Calculated properties

[r2SCAN+U] NaLi₂VO₄ in I4̄2m, #121, neutral O vacancy (Vac_O), O-rich: E_form = 5.55 eV
[r2SCAN+rVV10] Bi₂SCl₄ in P2₁/m, #11, neutral Bi vacancy (VBi), Bi-rich: E_form = 3.31 eV